At the r2SCAN+D3(BJ)-ATM level, the (100) orthorhombic LaZn5Ga2 surface (Immm, #71) (thickness t = 10.1 Å) shows a workfunction of 4.2 eV.

According to hybrid DFT (HSE06), the (010) monoclinic Sr3In4Ga2 surface (C2/m, #12) (thickness t = 9.7 Å) has a workfunction of 3.6 eV.

According to mBEEF, the (110) surface of WSnS3Se (Imm2) (10.2 Å film) has a workfunction of 5.8 eV.

According to DFT-PBEsol, the (10-10) hexagonal La3Pt2NiSn3 surface (P-62m, #189) (thickness t = 13.1 Å) has a workfunction of 2.9 eV.

According to DFT (r2SCAN), the (100) surface of Ta2Mo9 (P-1) (15.5 Å film) has a workfunction of 4.1 eV.

According to DFT (r2SCAN), the (110) tetragonal CrMnAl2 surface (P4mm, #99) (thickness t = 4.1 Å) (remark: doubtful) has a workfunction of 4.4 eV.

According to r2SCAN+SOC, the (010) surface of Ti5Nb (Amm2) (9.8 Å film) has a workfunction of 3.3 eV.

According to DFT (LDA), the (010) surface of Hf3Mo2Pd (Cmmm) (20.6 Å film) has a workfunction of 4.3 eV.

At the DFT (LDA) level, the (010) surface of BaMgSi (Pnma) (7.1 Å film) shows a workfunction of 3.3 eV.

At the SG4 level, the (110) tetragonal Ca5Pd4Ag surface (P4/mmm, #123) (thickness t = 9.9 Å) shows a workfunction of 2.9 eV.

At the DFT-PBEsol level, the (100) monoclinic Ag2Zn8Ga surface (C2/m, #12) (thickness t = 13.4 Å) shows a workfunction of 4.3 eV.

According to HISS, the (100) tetragonal TiMo8 surface (I4/mmm, #139) (thickness t = 9.4 Å) has a workfunction of 4.0 eV.